Mg5Hf7Zr2N14 in C2/m, (10-1) surface by DFT (r2SCAN) → surface energy σ 1.5 J/m2
ScSbO4(213) slab in I-4m2, no. 119 by DFT (r2SCAN) → surface energy σ 1.4 J/m2
monoclinic CaGa2O4(110) slab by DFT (r2SCAN) → surface energy σ 1.2 J/m2
FeNi2(101) slab in Immm, no. 71 by DFT (r2SCAN) → surface energy σ 2.2 J/m2
BaLa2S2F4(110) slab in I4/mmm, no. 139 by DFT (r2SCAN) → surface energy σ 0.5 J/m2
Ba4AgHgGeAs(113) slab in P4/mmm, no. 123 by r²SCAN+rVV10 → surface energy σ 0.7 J/m2
Cd2SeS(112) slab in P-4m2, no. 115 by DFT (r2SCAN) → surface energy σ 0.4 J/m2
Fe2Ni(110) slab in I4/mmm, no. 139 by DFT (r2SCAN) → surface energy σ 2.2 J/m2